Calculated properties

triclinic BiSbAsP [P1, No. 1] was studied in DFT-PBEsol, where its ΔE_mix vs. Pm BiSbAs2 and Pm BiSbP2 equals 5.383 meV/atom.